| crystal | theory | remark | surface exchange rate per path for the adatom at 25 °C [s⁻¹] | surface exchange rate per path for the adatom at 100 °C [s⁻¹] | surface exchange rate per path for the adatom at 250 °C [s⁻¹] | surface exchange rate per path for the adatom at 400 °C [s⁻¹] |
|---|---|---|---|---|---|---|
| Mo monomer on Cu(100) with a quarter of the first-layer atoms replaced by In | transition-state theory on PBEsol with r²SCAN+rVV10's prefactor | not checked against measurements; the adatom is metastable, as it's lower once it enters or rearranges the surface; the adatom is partly embedded, or the surface buckles under it; functionals disagree on its spin; the added element's arrangement is assumed; the prefactor is assumed, and may be tenfold off | 1.4e+09 | 6.2e+09 | 3.3e+10 | 8.4e+10 |